Simulation summary

ordered HfSe0.75S0.25Te, 2D sheet by AM05 (remark: doubtful: it includes the strain energy of another functional's geometry) => mixing enthalpy ΔH_mix with respect to HfSeTe and HfSTe in the same 2D structure -1.044 meV/atom